Calculated properties

Formula  Case  Theory  Remark  Surface energy (mean of both faces) [J/m²]  Energy above the bulk monoclinic (P21/c) polymorph [meV per cation]  abs. face-to-face vacuum-level offset [eV]
vacuum-separated ZrO₂ (010) slab containing 5 cation layers and constructed from the monoclinic structure (space group P21/c)  bare  LDA on r2SCAN+rVV10 geometries  not checked against measurements  1.6  529.4  0.00